DFT results

I-42m Cu2CdSnTe4(101) on F-43m GaP(110) | r2SCAN+rVV10 with HSE06 band edges | valence band lineup (Cu2CdSnTe4 measured from GaP): 0.84 eV | conduction band lineup (Cu2CdSnTe4 measured from GaP): -0.86 eV
P-421c Pd4Se(110) on R-3m RbLaS2(0001) | r2SCAN+rVV10 (remark: this method failed a lab check: work of separation) | work of separation per unit area: 0.99 J m-2